| formula | symmetry | system | method | remark | work function [eV] |
|---|---|---|---|---|---|
| Ti2MoSb | No. 123 | (110) facet, 12.0 Å film | HSE06 | - | 4.33 |
| ordered InAs0.4Sb0.6 | No. 166 | (11-20) facet, 8.2 Å film | PBEsol | - | 4.56 |
| Pd6Ag2B | Fm-3m | (111) surface, 4.6 Å film | r²SCAN | - | 4.90 |
| PdAuSb2 | No. 164 | (10-10) facet, 3.7 Å film | r²SCAN | - | 4.96 |
| Rh2Cu5 | No. 15 | (100) facet, 11.4 Å film | HSEsol | - | 4.44 |
| SrIn5 | Cmmm | (100) surface, 7.0 Å film | WC | - | 3.15 |
| TiTa5W6 | No. 71 | (001) facet, 6.8 Å film | HSE06 | - | 4.99 |
| AsP | - | As-site Zn in a sheet, 1 in 16 | HSE06 | doubtful: a missing or small moment may come from starting with too little spin, or none | 5.74 |
| GeSeTe | No. 12 | two-dimensional (2D) nanosheet, 2 layers | r2SCAN+D3(BJ)+SOC | - | 4.70 |
| ScTi3 | No. 59 | (001) facet, 10.4 Å film | r²SCAN | - | 3.39 |
| Co5Si | No. 123 | (110) facet, 7.3 Å film | HSE06 | doubtful: the cells may be in different spin or electronic states, so their differences needn't come from the stated change | 4.09 |
| Mg5Rh4Ga2 | No. 2 | (001) facet, 14.9 Å film | HSE06 | - | 4.34 |
| TiAg2 | No. 191 | (10-11) facet, 4.5 Å film | rev-vdW-DF2 | - | 4.45 |
| Ca3Ga2Ge2 | Immm | (010) surface, 4.4 Å film | PBEsol | - | 3.02 |
| AsSeCl | No. 186 | two-dimensional (2D) nanosheet, 3 layers | rVV10 | doubtful | 7.09 |
| HfAuIn | No. 139 | (110) facet, 4.8 Å film | SOGGA | - | 4.21 |
| TaZn3 | No. 194 | (0001) facet, 20.0 Å film | vdW-DF3-opt1 | - | 4.46 |
| TiTaMo2 | No. 63 | (001) facet, 9.0 Å film | HSE03 | - | 4.68 |
| UCuO4 | No. 14 | (010) facet, 9.9 Å film | r²SCAN | - | 6.23 |
| Sr2Cu | No. 139 | (100) facet, 9.5 Å film | r2SCAN+D3(BJ) | - | 2.96 |
| BaMg2AgGa | No. 107 | (100) facet, 7.0 Å film | vdW-DF2 | - | 3.42 |
| MoNi4 | No. 87 | (100) facet, 8.5 Å film | HSE06 | - | 4.78 |
| Y3Co | Pnma | (100) surface, 3.4 Å film | r²SCAN | - | 2.72 |
| Ru6Pt | No. 166 | (10-11) facet, 9.3 Å film | r²SCAN | - | 4.69 |
| CaRuO3 | - | (001)-oriented film, about 8 Å thick, with Se for the outermost O | r²SCAN | doubtful | 4.70 |
| NbV3Te8 | No. 166 | two-dimensional (2D) nanosheet, 2 layers | r2SCAN+D3(BJ) | doubtful: the cells may differ in a second way, such as a distortion that only some of them made, so their differences needn't come from the stated change | 5.01 |
| Sc3Cu | No. 71 | (010) facet, 9.5 Å film | HSE06 | - | 3.28 |
| YZrB4 | No. 191 | (11-20) facet, 6.4 Å film | SG4 | - | 3.34 |
| SrMgAgSn2 | No. 119 | (100) facet, 11.5 Å film | r2SCAN+D3(BJ) | - | 3.74 |
| TiMo6 | No. 69 | (100) facet, 6.3 Å film | PBEsol | - | 3.92 |
| Mg4Zn3 | No. 176 | (0001) facet, 9.2 Å film | PBEsol | - | 3.88 |
| IrSnTe4 | No. 12 | (010) facet, 4.1 Å film | optB88-vdW | - | 4.45 |